{"formula": "Ti2Mo", "sg": "Pnma", "xc": "r2SCAN meta-GGA", "Ti 3d projected DOS at the Fermi level (states/eV per Ti atom)": 1.24, "Mo 4d projected DOS at the Fermi level (states/eV per Mo atom)": 0.48}